Computed values

| Crystal | Case | Functional | Remark | Result |
|---|---|---|---|---|
| MoF<sub>6</sub> adsorbed at the bare (001) face of monoclinic HfO<sub>2</sub> | coverage 0.95 per nm², reacted: split into MoF4 (on Hf and O) and 2 × F (on Hf), 2 Mo-F bonds opened | r²SCAN+rVV10 | not checked against measurements; the surface is metastable, as it has a lower form; other products may be lower | reaction energy for chemisorption from the gas, with reaction at the surface (negative = exothermic) -5.73 eV |
| low-cristobalite SiO<sub>2</sub>(101) carrying 4.9 single (Q³) SiOH groups per 100 Å² | reaction O-Ga(NMe2)2* + NH3 → O-Ga(NH2)(NMe2)* + HNMe2 (co-reactant's ligand exchange; following O-H* + Ga(NMe2)3 → O-Ga(NMe2)2* + HNMe2; the grafted Ga is bonded to one O and one OH of the surface), cell area 1.63 nm² | HSE06-D3(BJ)//r²SCAN+rVV10 with a CCSD(T) cluster correction | r2SCAN+rVV10 missed its lab check on barriers; a barrierless path may exist; a higher saddle may lie on the way; the saddle covers only a later part of the step | ΔE‡ relative to the adsorbed reactants 0.21 eV; E(TS) − E(separated reactants) -0.65 eV |